DFT results

| crystal | system | functional | defect-induced magnetic moment change ΔM [Bohr magnetons] |
|---|---|---|---|
| alpha-cobalt | monovacancy, in the lowest-energy configuration along its migration path | PBEsol | -1.0 |